Calculated properties

| Formula | Symmetry | Theory | Colour CIELAB (L*) | Colour CIELAB (a*) | Colour CIELAB (b*) | Colour CIELAB (C*) |
|---|---|---|---|---|---|---|
| Ag$_{5}$Zn | Cm | r2SCAN | 96 | -1 | 2 | 2 |
| Zr$_{3}$Cu$_{3}$Al$_{2}$ | P6$_{3}$/mcm | r2SCAN | 81 | 1 | 2 | 2 |
| Ni5ZnSe | P4/mmm | r2SCAN | 85 | -2 | 9 | 9 |
| Cu$_{8}$Au$_{3}$ | C2/m | r2SCAN | 84 | 0.00 | 9 | 9 |
| SrAg$_{6}$Zn$_{6}$ | Immm | r2SCAN | 90 | 0.00 | 5 | 5 |
| Ba$_{2}$Au$_{4}$Ge$_{3}$Bi | P$\bar{4}$m2 | r2SCAN | 74 | -2 | -2 | 3 |
| Ca$_{3}$In$_{2}$Ga$_{9}$ | Immm | r2SCAN | 84 | 1 | -2 | 2 |
| CaAu$_{5}$Al$_{2}$ | Immm | r2SCAN | 90 | -3 | 3 | 4 |
| Sc3Pd4 | R-3 | r2SCAN | 71 | 0.00 | 1 | 1 |
| ordered YNi$_{2}$Ge$_{0.5}$Si$_{1.5}$ | P$\bar{4}$m2 | r2SCAN | 73 | 7 | 5 | 9 |
| Ba2CuAuSb2 | P-6m2 | r2SCAN+rVV10 | 75 | -2 | 13 | 13 |
| Ca$_{2}$FeZnN | P4/mmm | r2SCAN | 73 | -3 | 5 | 6 |
| Zr$_{5}$Ga$_{2}$Sb$_{2}$ | Cmce | r2SCAN | 73 | -1 | 4 | 4 |
| Ag$_{4}$In$_{2}$Ga$_{5}$ | Immm | r2SCAN | 92 | 0.00 | 0.00 | 0.00 |
| Ba3Al2Ge2 | Immm | r2SCAN | 70 | 2 | -4 | 5 |
| Sc3Rh2 | P4/mmm | r2SCAN | 73 | 4 | 14 | 15 |